Simulation summary

Task: estimate the r2SCAN result for the (010) surface of RbKPt2O4 in Amm2 (7.1 Å film).
Answer: density of states within about 0.2 eV of the Fermi energy 0.530 states/eV per atom